Computed values

Formula & Case & Method & Remark & Thermochemical threshold at 0 K [eV] \\
\hline
gas-phase dissociative electron attachment e⁻ + PH2(NHtBu) → PH(NHtBu)⁻ + H & - & B2GP-PLYP-D3(BJ)//ωB97X-D3(BJ) & not checked against measurements & 2.48 \\
gas-phase ion-pair formation e⁻ + SiF3(OSiMe3) → SiF2(OSiMe3)⁺ (rearranged) + F⁻ + e⁻ & - & PBE0-D3(BJ)//ωB97X-D3(BJ) & not checked against measurements & 9.55 \\
ion-pair process e⁻ + Si(CF$_3$)F$_2$ → [SiF$_2$]⁻ + [CF$_3$]⁺ + e⁻ (gas phase) & - & CCSD(T)//ωB97X-D3(BJ) & not checked against measurements & 10.18 \\
gas-phase dissociative electron attachment e⁻ + InH(NMe2)2 → InH(NMe2)⁻ + NMe2 & - & B2GP-PLYP-D3(BJ)//ωB97X-D3(BJ) & not checked against measurements & 0.89 \\
gas-phase dissociative electron attachment e⁻ + SnMe(NMe2)2 → Sn(NMe2)2⁻ + CH3 & - & B2GP-PLYP-D3(BJ)//ωB97X-D3(BJ) & not checked against measurements & 0.44 \\
the gas-phase dissociative ionization e⁻ + Co(MeCp)(CO)2 → Co(MeCp)(CO)⁺ + CO + 2 e⁻ & - & B2GP-PLYP-D3(BJ)//ωB97X-D3(BJ) & not checked against measurements; the double hybrid and the other functionals disagree; a ground state's spin is unsure & 10.30 \\
reaction CF$_3$CH=CHCF$_3$(g) + e⁻ → CF$_3$CHCHCF$_2$⁺(g) + F(g) + 2e⁻ & parent molecule: (E)-1,1,1,4,4,4-hexafluoro-2-butene & ωB97M-V//ωB97X-D3(BJ) & - & 13.00 \\
gas-phase ion-pair formation e⁻ + TiH(NHMe)3 → TiH(NHMe)2⁻ + NHMe⁺ (rearranged) + e⁻ & - & PBE0-D3(BJ)//ωB97X-D3(BJ) & not checked against measurements & 9.37 \\
gas-phase dissociative ionization e⁻ + BMe(OMe)2 → B(OMe)2⁺ + CH3 + 2 e⁻ & - & B2GP-PLYP-D3(BJ)//ωB97X-D3(BJ) & not checked against measurements & 10.33 \\
the gas-phase dissociative ionization e⁻ + CFClBrI → CFClBr⁺ + I + 2 e⁻ & - & CCSD(T)//ωB97X-D3(BJ) & - & 9.95 \\
dissociative electron attachment to gas-phase WSF$_4$ yielding WF$_4$⁻ + S & - & B2GP-PLYP-D3(BJ)//ωB97X-D3(BJ) & not checked against measurements & 3.14 \\
the gas-phase dissociative electron attachment e⁻ + ReO(OMe) → ReO⁻ + OCH3 & - & CCSD(T)//ωB97X-D3(BJ) & not checked against measurements; some of this molecule's thresholds have a large triples correction & 3.06 \\
production of NH$_2$⁻ plus SnH(NH$_2$) by dissociative attachment of a free electron to vapor-phase SnH(NH$_2$)$_2$ & - & CCSD(T)//ωB97X-D3(BJ) & not checked against measurements & 0.82 \\
gas-phase dissociative electron attachment e⁻ + ZnEt(OtBu) → ZnEt⁻ + OtBu & - & ωB97M-V//ωB97X-D3(BJ) & not checked against measurements & 3.00 \\
gas-phase dissociative electron attachment e⁻ + Et2S → CH3CHSCH2CH3⁻ + H & parent molecule: diethyl sulfide & B2GP-PLYP-D3(BJ)//ωB97X-D3(BJ) & not checked against measurements & 3.41 \\
gas-phase ion-pair formation e⁻ + AlH(OSiMe3) → Al(OSiMe3)⁺ + H⁻ + e⁻ & - & B2GP-PLYP-D3(BJ)//ωB97X-D3(BJ) & not checked against measurements & 9.35 \\